At the ωB97M-V/SMD//B3LYP-D4 level, the cleavage of the Ge–Si bond by aqueous F⁻ in the Ge(GeH3)(SiH3)(OH)-SiH3 cluster model of SiGe (adduct-free direct pathway, 1 M etchant, 3 added explicit waters) (remark: this method missed its lab check; no saddle was found, so a constrained structure stands in for it) shows an electronic energy of the first transition state relative to the separated reactants (Ge-F forms and Ge-Si breaks) of 77.5 kJ/mol.
According to r²SCAN-D4//ωB97X-D3(BJ), the gas-phase dissociation ZnMe2(NHMe2) → ZnMe(NHMe2) + CH3 (remark: not checked against measurements) has a bond strength (BDE, 0 K) of 2.94 eV.
At the r2SCAN level, an O atom (bonded to 1 In, 1 Ga and 1 Zn; 2.84 Å from the defect) at interstitial H (charge -1; as H on metal; nearest metals Ga at 1.5 Å, In at 2.3 Å, Zn at 2.5 Å, Zn at 2.5 Å and Zn at 3.1 Å) in amorphous phase of In-Ga-Zn-O with 1:1:4 cation stoichiometry (remark: such values missed their lab check; a learned potential made the glass; usually not the lowest form at this charge; includes a lasting rearrangement of the glass) shows a ¹⁷O quadrupole coupling C_Q (eQV_zz/h) of 3.22 MHz and an electric field gradient asymmetry parameter of 0.78.
According to r²SCAN+rVV10, a 6-atom magnesium nucleus on the clean distorted cubic TaN(100) surface (lowest-energy structure found, unreacted with the surface) (remark: this method missed its lab check; a larger cell may hold a lower, longer shape; the slab's magnetism may be an artefact; a soft, vacancy-free slab, unlike the real crystal) has a binding energy per atom relative to isolated adatoms (positive = bound) of 0.52 eV, an E_(N−1) + E1 − EN (adsorbed clusters and isolated adatom) of 0.97 eV, an energy per metal atom referenced to the bulk phase of the metal of -0.04 eV, an average binding energy per atom of the supported cluster, free-atom reference (positive = bound) of 1.85 eV, a fragmentation energy into adsorbed clusters of 4 and 2 atoms of 0.98 eV and a fragmentation energy into adsorbed clusters of 3 and 3 atoms of 0.68 eV.
According to rev-vdW-DF2, S in place of one Sc atom 4.9 Å below the Al/Sc-terminated Al3Sc(111) surface (S relaxes off the site) has a height of the sulfur atom over the uppermost atoms of the pristine surface of -4.12 Å, an off-site relaxation distance of sulfur of 1.23 Å, a S–Al NN distance of 2.37 Å, a S–Sc NN distance of 2.75 Å, a q_Bader(S) of -1.90 e and a Δr_max (host atoms) of 0.27 Å.
According to optB88-vdW//rev-vdW-DF2, Ru(acac)3 adsorbed on Al-terminated RuAl(100) precovered with 1.2 acac per nm² (1.61 nm² cell, acac: acetylacetonate) (remark: the same calculation in rev-vdW-DF2 missed its lab check on clean surfaces) has an E_ads (negative if bound) of -4.30 eV and a change in adsorbate binding energy from the clean surface (positive = weakened, negative = strengthened) of -0.45 eV.
At the PBEsol level, t-HfO2 (space group P42/nmc) with uncompensated vacancies on 3.12% of the O sublattice (lattice-matched to the (111) plane of the polar phase at +2% biaxial strain, in its own lowest-energy orientation, Hf32O62 supercell) (remark: not checked against measurements; the tetragonal cell is distorted, and is tetragonal only on average) shows a shortest pseudocubic lattice parameter of 5.053 Å, an intermediate pseudocubic lattice parameter of 5.080 Å and a length of the longest pseudocubic cell edge of 5.196 Å.
At the r2SCAN level, platinum (Pt) in Fm-3m (under (111)[-1-12] shear, all other stress components relaxed) (remark: a lower, probably false magnetic state was set aside; past the first instability in r2SCAN) shows a minimum eigenvalue of the acoustic tensor at 7% shear strain of -12.2 GPa and a minimum eigenvalue of the acoustic tensor at 12.2% shear strain of -22.5 GPa.
According to ωB97M-V without VV10//ωB97X-D3(BJ), gaseous SnCl2(thf) (name: dichloro(tetrahydrofuran)tin) (remark: not checked against measurements) has a rotationally averaged electronic polarisability in the static limit of 18.0 Å^3.
At the HISS level, O_i near the a-HfO2/a-InGaZn4O7 interface (d = 1.9 Å from interface 1 into a-HfO2, first shell: 2 Hf / 1 O (charge +2), 4 Hf (charge -2)) (remark: one site in one model; the same calculation in HSE06 missed its lab check) shows an effective U for charge state 0 of 1.03 eV and an effective U for charge state -1 of -0.77 eV.
At the r2SCAN level, a Zn atom (bonded to 5 O; 3.49 Å from the defect) at an O vacancy (charge 0; the missing O was bonded to 1 In, 2 Ga and 1 Zn; nearest metals In at 1.6 Å, Zn at 2.0 Å, Ga at 2.3 Å, Ga at 2.5 Å and Ga at 2.8 Å) in amorphous InGaZnO4 (a-InGaZnO4) (remark: such values missed their lab check; a learned potential made the glass) shows a ⁶⁷Zn C_Q of -17.4 MHz and an electric field gradient asymmetry parameter of 0.68.
According to HSE06 on r²SCAN geometries, an O atom (bonded to 4 In; 2.68 Å from the defect) at an O vacancy holding two H (charge +2; as one H on metal and a hydroxyl; the missing O was bonded to 4 In; nearest metals In at 2.1 Å, In at 2.2 Å, In at 2.3 Å, In at 2.3 Å and In at 3.4 Å) in amorphous In-Ga-Zn oxide (In:Ga:Zn = 10:1:1) (remark: such values missed their lab check; a learned potential made the glass) has a ¹⁷O quadrupole coupling C_Q (eQV_zz/h) of -2.11 MHz.
At the scalar-relativistic ωB97M-V level, a neutral Ti atom interacting with a neutral Ta atom in vacuum (lowest-energy electronic solution found, head-on encounter, energy as ECM) (remark: not checked against measurements; lacks spin-orbit coupling, which matters here) shows an internuclear separation at closest approach for E = 1 eV of 1.703 Å, an internuclear separation at closest approach for E = 3 eV of 1.620 Å, an internuclear separation at closest approach for E = 10 eV of 1.472 Å, an internuclear separation at closest approach for E = 30 eV of 1.286 Å and an internuclear separation at closest approach for E = 100 eV of 1.051 Å.
At the harmonic transition-state theory on r²SCAN+rVV10//rev-vdW-DF2 level, the reaction AlH2(CH3)* → AlH2* + CH3* on Al-terminated θ-CuAl2(001) (remark: the same calculation in rev-vdW-DF2 missed its lab check on barriers) shows a log10 of the rate constant of the forward reaction in s⁻¹ at 200 °C of 6.8, a log10 of the rate constant of the forward reaction in s⁻¹ at 300 °C of 7.7, a log10 of the rate constant of the forward reaction in s⁻¹ at 400 °C of 8.3, a common logarithm of the rate constant of the back reaction in s⁻¹ per site, at 300 °C and unit coverages of 10.0 and a log10 of the probability of reaction per surface impingement from the gas at 300 °C of 0.0.
According to transition-state theory on PBE0-D3(BJ) on r²SCAN+rVV10 geometries, one Ar atom in phosphorus-doped oxide (PSG) with 1 P per 8 Si (Si32P4O74 cell) (remark: not checked against measurements; the glass is a bond-switching model; uncertain by an order of magnitude or more; a real film may be far more permeable) has a median log10 gas permeability over 5 cells (mol·m⁻¹·s⁻¹·Pa⁻¹, dilute limit, 25 °C) of -32.7, a median log10 gas permeability over 5 cells (mol·m⁻¹·s⁻¹·Pa⁻¹, dilute limit, 200 °C) of -25.8, a median log10 gas permeability over 5 cells (mol·m⁻¹·s⁻¹·Pa⁻¹, dilute limit, 400 °C) of -22.3 and a median log10 gas permeability over 5 cells (mol·m⁻¹·s⁻¹·Pa⁻¹, dilute limit, 900 °C) of -18.8.
According to RPBE//rev-vdW-DF2, SiI3N(C(CH3)(NCH3))(CH3) on the NiSi(111) surface terminated by both Ni and Si (remark: the same calculation in rev-vdW-DF2 missed its lab check; a lower, chelated state may have been missed; some starts fell apart, so it may be short-lived) has an E_ads (negative if bound) of 0.88 eV and a formation energy, gas references CH4, NH3, SiH4, HI and H2 of 4.18 eV.
At the HSE06 level, zinc- and hafnium-codoped wurtzite Al0.75Sc0.25N, with 2.08% and 2.08% of cation sites occupied, respectively (relaxed lattice parameters and positions (zero stress), one Al34Sc12HfZnN48 SQS, no configurational averaging) shows a static dielectric tensor component ε11 = ε22 at constant strain (3 ∥ c) of 9.08 and an ε∥(0) for E ∥ c at fixed strain of 12.13.
According to ωB97M-V//r²SCAN+rVV10, SiF4 adsorbate on a dried a-SiO2 slab with strained, exposed Si and 1.4 free OH groups/nm² (non-dissociative adsorption, θ = 0.69 nm⁻²) (remark: the same calculation in r2SCAN+rVV10 missed its lab check; one small patch, and a learned potential made the glass; the surface is metastable, as it has a lower form; at best metastable, as a reacted form is lower in r2SCAN+rVV10) has an adsorption energy E_ads (negative = exothermic) of -0.52 eV.
At the B2GP-PLYP-D3(BJ)//ωB97X-D3(BJ) level, the gas-phase ion-pair formation e⁻ + RuO2I2 → RuO2I⁻ + I⁺ + e⁻ (remark: not checked against measurements; includes a large, rough spin-orbit shift) shows a minimum energy thermochemically required for the reaction at 0 K of 8.96 eV.
At the harmonic transition-state theory on RPBE//rev-vdW-DF2 level, the reaction Ti(N(CH3)2)2(NH)Cl2* → Ti(N(CH3)2)2Cl2* + NH* on N/Ti-terminated TiN(100) shows a log10 of the rate constant of the forward reaction in s⁻¹ at 200 °C of -9.6, a log10 of the rate constant of the forward reaction in s⁻¹ at 300 °C of -5.6, a log10 of the rate constant of the forward reaction in s⁻¹ at 400 °C of -2.8 and a common logarithm of the rate constant of the back reaction in s⁻¹ per site, at 300 °C and unit coverages of 2.0.
According to transition-state theory on optB88-vdW//r²SCAN+rVV10, the reaction Ru(tmm)(CO)3 → Ru(tmm)(CO)2* + CO* (Ru(tmm)(CO)3 = tricarbonyl(trimethylenemethane)ruthenium) at a full inhibitor layer of N,N-dimethylaniline (bound by PhNMe2 → C8H10N* + ½ H2; 1.9 per nm²), less one molecule per cell, on bare Ru(0001) (1.57 nm² cell, gas at 10 Pa) (remark: not checked against measurements; with estimated vibrations) has a log10 of the net rate per site in s⁻¹ at 150 °C, ignoring competing reactions of 4.2, a log10 of the net rate per site in s⁻¹ at 250 °C, ignoring competing reactions of 4.2 and a log10 of the net rate per site in s⁻¹ at 350 °C, ignoring competing reactions of 4.1.
At the r²SCAN-D4//ωB97X-D3(BJ) level, the Br-loss channel forming SiClBr2⁻ in DEA to gaseous SiClBr3 (remark: not checked against measurements) shows a minimum energy thermochemically required for the reaction at 0 K of 0.87 eV.
At the PBE0-D3(BJ) level, the gas-phase reaction Si(OH)(OtBu)3 + H2O → Si(OH)2(OtBu)2 + tBuOH (remark: not checked against measurements) shows a reaction enthalpy ΔHr at T = 298 K of 5.4 kJ/mol and a reaction entropy at 298 K and 1 bar of 35 J/(mol K).
At the HSE06 on r²SCAN geometries level, a Ga atom (bonded to 5 O; to 4 O without the defect; 3.42 Å from the defect) at an O vacancy (charge 0; the missing O was bonded to 2 In, 1 Ga and 1 Zn; nearest metals In at 1.5 Å, In at 1.7 Å, Ga at 2.3 Å, Zn at 2.9 Å and Ga at 3.4 Å) in amorphous phase of In-Ga-Zn-O with 3:1:2 cation stoichiometry (remark: such values missed their lab check; a learned potential made the glass; includes a lasting rearrangement of the glass) shows a ⁷¹Ga NMR quadrupolar coupling parameter C_Q of 18.2 MHz.